{"formula": "Cu2PtTi", "sg": "P4mm, no. 99", "xc": "DFT-r2SCAN", "basal-plane ρλ [10⁻¹⁶ Ω m²]": 8.473, "bulk resistivity × MFP, c direction [10⁻¹⁶ Ω m²]": 13.60}